DFT results

C17H13F3O2S [P-1] was studied in r2SCAN+SOC, where its spin-splitting energy ΔE (VB) equals 0.00 meV, its VB spin-splitting coefficient α equals 0.00 eV Å, its SOC-induced conduction-band spin splitting equals 0.00 meV and its conduction band spin splitting parameter αc equals 0.00 eV Å.

Rb3PaS8 [I-42m] was studied in r2SCAN+rVV10, where its average atomic basin volume of rubidium from Bader analysis equals 28.0 Å^3, its average atomic basin volume of protactinium from Bader analysis equals 18.3 Å^3 and its average atomic basin volume of sulfur from Bader analysis equals 30.8 Å^3.